At the DFT (r2SCAN) level, the (11-22) intermetallic Y<sub>10</sub>Ga<sub>3</sub>Bi<sub>3</sub> surface (P-62m) shows a surface energy of 1.0 J/m².